Simulation summary

With DD-r²SCAN, we obtain for the Al_Hf-Va_O associate in monoclinic HfZrO₄ (hafnium zirconium oxide) [Pc, No. 7] (chemically ordered alloy, most stable configuration at every charge state) (remark: the supercell may bias an open shell's anisotropy; not checked against measurements) an algebraically smallest eigenvalue of Pij, the elastic dipole tensor, in the 0 charge state (positive if the crystal expands) of -17.0 eV, an intermediate eigenvalue of the elastic dipole tensor in charge state 0 (positive for lattice expansion) of -11.5 eV and a highest principal component of the elastic dipole tensor, P_max (charge state 0, positive for expansion of the host) of -2.2 eV.

With DFT-r2SCAN, we obtain for the Ge_La-Va_O associate in hexagonal La₂O₃ (lowest-energy configuration for each charge state) (remark: not checked against measurements) a P_min (q = -1, EF at VBM), lowest principal value of the elastic dipole tensor Pij (P > 0 for expansion) of 1.9 eV, an intermediate principal value of the elastic dipole tensor (positive = expansive) for charge state -1, Fermi level at the VBM of 4.8 eV and a largest principal value of the elastic dipole tensor in charge state -1 with the Fermi level at the VBM (positive for lattice expansion) of 6.5 eV.

With DFT-HSE06, we obtain for a Cu_Si center in 3C-SiC [F4̄3m, No. 216] (lowest-energy configuration for each charge state) (remark: the spin is unsure; not checked against measurements) a P_min (q = -1, EF at VBM), lowest principal value of the elastic dipole tensor Pij (P > 0 for expansion) of 3.0 eV, an intermediate principal value of the elastic dipole tensor (positive = expansive) for charge state -1, Fermi level at the VBM of 3.0 eV and a largest principal value of the elastic dipole tensor in charge state -1 with the Fermi level at the VBM (positive for lattice expansion) of 10.8 eV.

With DFT-HSE06, we obtain for the C_As-Hᵢ associate in ZB GaAs (lowest-energy configuration for each charge state) an algebraically smallest eigenvalue of Pij, the elastic dipole tensor, in the 0 charge state (positive if the crystal expands) of -7.9 eV, an intermediate eigenvalue of the elastic dipole tensor in charge state 0 (positive for lattice expansion) of -7.9 eV and a highest principal component of the elastic dipole tensor, P_max (charge state 0, positive for expansion of the host) of 0.2 eV.